Simulation summary

| formula | space group | case | method | remark | average DOS within approximately ±0.2 eV of the Fermi level [states/eV per atom] |
|---|---|---|---|---|---|
| Nb5Mn4Ru | #123 | +2% isotropic strain within the (001) plane | r²SCAN | doubtful: the average over energy may be far from the value at the Fermi level itself, and can even change the other way | 0.423 |